## PbMnRh$_2$ (Fm-3m)
DFT-r2SCAN results
energy to give off solid Mn: 0.79 eV per Mn atom

## B2 RhMn
DFT-r2SCAN results
energy to give off solid Mn: 0.81 eV per Mn atom